{"formula": "PdNiSi2", "sg": "No. 11", "xc": "rev-vdW-DF2", "remark": "doubtful: the k-mesh, or the interpolation on it, may be too coarse", "electronic density of states near the Fermi level (within about 0.2 eV) [states/eV per atom]": 0.309}